Computed values

- ZnCdMg2S4 [P3m1, No. 156]: SevenNet-0+D3(BJ) (machine-learned potential) G_VRH 19.23 GPa, E_VRH 52.24 GPa, C11 89.21 GPa, C12 50.63 GPa, C13 44.43 GPa, C33 96.41 GPa